Calculated properties

Within r2SCAN+rVV10 with HSE06 band edges, the TiO2-ended strontium titanate (001)–nickel monoaluminide (110) interface is found to have an electron Schottky barrier of 0.198 eV.

a bismuth(0001)/aluminum tetraoxycarbide (110) Schottky contact was studied in r2SCAN+rVV10 with HSE06 band edges (remark: this method failed a lab check: a barrier's change between two metals on one substrate), where its electron Schottky barrier equals 2.53 eV and its hole Schottky barrier equals 2.68 eV.